In4Sb3As (#215), neutral In antisite on the As site, 32-atom host supercell, chemical potentials taken from the elemental phases; PET-OMAD-S (machine-learned potential); E_f: 1.6 eV
Ba2Ta2O7 (Imma), neutral Ba vacancy (4-fold site), 44-atom cell, from the pure elements; SevenNet-0+D3(BJ) (machine-learned potential); E_f: 7.5 eV
Mg2ZnO3 (#10), neutral vacancy on the Mg sublattice (site 1 of 3), 24-atom host supercell, chemical potentials taken from the elemental phases; DFT (LDA); E_f: 8.3 eV
Mo2S2SeTe (#156), neutral vacancy on the Se sublattice, 24-atom host supercell, chemical potentials taken from the elemental phases; PBE+D3(BJ); E_f: 3.0 eV
Sn2Si3Ge5 (#8), neutral vacancy on the Ge sublattice (site 5 of 5), 30-atom host supercell, chemical potentials taken from the elemental phases; DFT-PBE; E_f: 1.2 eV
Pt5InPb (#123), neutral vacancy on the In sublattice, 28-atom host supercell, chemical potentials taken from the elemental phases; DFT-r2SCAN (remark: doubtful: it includes the strain energy of another functional's geometry); E_f: 3.0 eV
Ru5CuAl6 (#65), neutral vacancy on the Al sublattice (next to 6 Al and 8 Ru), 24-atom host supercell, chemical potentials taken from the elemental phases; DFT-PBEsol; E_f: 4.7 eV
CsSb2Se4 (#2), neutral Se antisite on the Sb site (3-fold site), 28-atom host supercell, chemical potentials taken from the elemental phases; DFT-PBE (remark: doubtful: it includes the strain energy of another functional's geometry); E_f: 1.4 eV
LiPd7 (#225), neutral vacancy on the Pd sublattice (next to 2 Li and 10 Pd), in the palladium-rich limit, using a cell of 32 atoms; optB88-vdW (remark: doubtful: it includes the strain energy of another functional's geometry); E_f: 1.1 eV
CSi3 (P3m1), neutral Si vacancy (next to 1 C), 36-atom cell, C-rich; AM05 (remark: doubtful: it includes the strain energy of another functional's geometry); E_f: -0.8 eV
Mg3Zn2O5 (#166), neutral Mg antisite on the Zn site, 40-atom host supercell, chemical potentials taken from the elemental phases; MACE-MPA-0 (machine-learned potential); E_f: -2.9 eV
HgZn3Se2Te2 (#25), neutral Zn antisite on the Hg site, 32-atom host supercell, chemical potentials taken from the elemental phases; PBE+D3 (remark: doubtful: it includes the strain energy of another functional's geometry); E_f: -1.0 eV
ScAl3N4 (#221), neutral vacancy on the N sublattice (next to 4 Al and 2 Sc), 32-atom host supercell, chemical potentials taken from the elemental phases; DFT-PBE; E_f: 4.0 eV
fluorite strontium fluoride (#225), neutral vacancy on the Sr sublattice, in the fluorine-rich limit, using a cell of 24 atoms; RPBE (remark: doubtful: it includes the strain energy of another functional's geometry); E_f: 1.8 eV
cubic SrTiO3 (Pm-3m), neutral Sr vacancy, 40-atom cell, from the pure elements; DFT-r2SCAN; E_f: 9.6 eV
ZrSeF2 (#123), neutral vacancy on the Zr sublattice, 32-atom host supercell, chemical potentials taken from the elemental phases; DFT-PBEsol; E_f: 4.9 eV